Calculated properties

Within r2SCAN+D3(BJ), triclinic CdHg2Mg3Se2Te4 in P1 is found to have an E_mix (ref. Cd2HgSeTe2 and Mg2HgSeTe2, both Cm) of -3.235 meV/atom.